Simulation summary

the reaction (CH3)3CNH2* → (CH3)3CNH* + H* on Mo(321) by r²SCAN+rVV10//rev-vdW-DF2 (remark: not checked against measurements) → reaction energy with each species adsorbed separately -1.31 eV
a-SiO2 slab with 4.1 surface OH per nm², reaction O-H* + Hf(NEtMe)4 → O-Hf(NEtMe)3* + HNEtMe (Hf(NEtMe)4 = tetrakis(ethylmethylamido)hafnium) at a full inhibitor layer of (dimethylamino)trimethylsilane (bound by SiMe3(NMe2) + H* → SiC3H9* + C2H7N; 2.8 per nm²), lateral cell area: 1.45 nm² by optB88-vdW//r²SCAN+rVV10 (remark: not checked against measurements; one patch of a glass that a learned potential made; the separated products may be too high; the slab has a lower form) → ΔEr for non-interacting reactants going to non-interacting products 0.08 eV
β-Si3N4(0001) with 6.0 surface NH2 and 6.0 surface NH species per square nanometre, reaction N-H* + Si2Cl6 → N-SiCl3* + SiHCl3 (first ligand exchange; SiCl3 = trichlorosilyl), 1.50 nm² slab cell by ωB97M-V//r²SCAN+rVV10 (remark: not checked against measurements) → energy change on going from the separated reactants to the separated products -1.32 eV, energy change from separated reactants to products still adsorbed on the surface -1.92 eV, product desorption energy 0.60 eV
bare TiN(100), reaction RuO4 → RuO3* + O* (dissociative adsorption), 1.16 nm² cell by rev-vdW-DF2//r²SCAN+rVV10 (remark: not checked against measurements) → reaction energy for the lowest-energy site found, from separated reactants to product -6.48 eV
reaction BC* → B* + C* on Si-terminated IrSi(011) (axes b < a < c) by r²SCAN+rVV10//rev-vdW-DF2 (remark: not checked against measurements; the surface itself rearranges) → reaction energy with each species adsorbed separately 0.83 eV
surface reaction CHCCHCC_ads → CCCHCC_ads + H_ads on CoAl(110), Al/Co termination by rev-vdW-DF2 (remark: not checked against measurements) → reaction energy with each species adsorbed separately 0.23 eV
Ta(CH3)F4(a) → TaF4(a) + CH3(a) at the Al-terminated Al3Ta(110) surface by rev-vdW-DF2 (remark: this method puts whole depositions too far uphill) → reaction energy with each species adsorbed separately -0.13 eV
elementary step Si3H8* → SiH3SiH2SiH2* + H* on the Si-terminated (011) surface of MnP-type RhSi (axes b < a < c) by RPBE//rev-vdW-DF2 (remark: not checked against measurements) → reaction energy with each species adsorbed separately -1.07 eV
reaction Mo((CH3)3CN)2* → Mo(CH3C(CH2)(CH3)N)((CH3)3CN)* + H* on Si-terminated tetragonal MoSi2(112) by r²SCAN+rVV10//rev-vdW-DF2 (remark: this method puts whole depositions too far uphill) → reaction energy with each species adsorbed separately -0.45 eV
the reaction WOF4* + H* → WOF3* + HF* on Si-terminated tetragonal WSi2(112) by r²SCAN+rVV10//rev-vdW-DF2 (remark: this method puts whole depositions too far uphill) → reaction energy with each species adsorbed separately -0.47 eV
surface step MoCl5* + H* ⟶ MoCl4* + HCl* on Mo3Si(110) terminated by Si by r²SCAN+rVV10//rev-vdW-DF2 (remark: this method puts whole depositions too far uphill) → reaction energy with each species adsorbed separately 0.68 eV
otherwise clean Si(001)-2×1, with its top layer of Ge, reaction SiCl2* → SiCl* + Cl* (decomposition of an adsorbed fragment; the group's Cl moves to a surface Ge atom that is two bonds from its site) bridging the two atoms of one dimer (Ge and Ge), 2.36 nm² cell by r²SCAN+rVV10 (remark: not checked against measurements) → reaction energy, E(products) − E(reactants) 0.44 eV
CH2N* → CH2* + N* on ε-TaN(10-11) (N-terminated) by RPBE//rev-vdW-DF2 (remark: not checked against measurements) → reaction energy with each species adsorbed separately -0.59 eV
bond scission of adsorbed Al(CH3)2F that gives Al(CH3)2* and F* on tungsten (110) by RPBE//rev-vdW-DF2 (remark: this method puts whole depositions too far uphill; a bond is so stretched that an adsorbate may be little more than its pieces) → reaction energy with each species adsorbed separately 0.34 eV
Ge(110) surface with its remaining dangling bonds terminated by H, reaction GaCl3(g) → GaCl2* + Cl* (dissociative adsorption) at two bonded surface atoms (bare Ge and bare Ge), 1.36 nm² slab cell by RPBE//r²SCAN+rVV10 (remark: not checked against measurements) → E_rxn (product vs. separated reactants) -0.94 eV
a-ZrO2, reaction Zr-O + H2O → Zr-OH + H-O of one molecule with one Zr-O bond, lowest among the bonds of this kind examined by PBE0-D3(BJ) on r²SCAN+rVV10 geometries (remark: the same calculation in r2SCAN+rVV10 missed its lab check on reaction energies; a learned potential made the glass; the search is unsure in glasses with a metal; the attacked bond doesn't fully break) → energy of the product minus that of the free molecule plus the empty glass -1.09 eV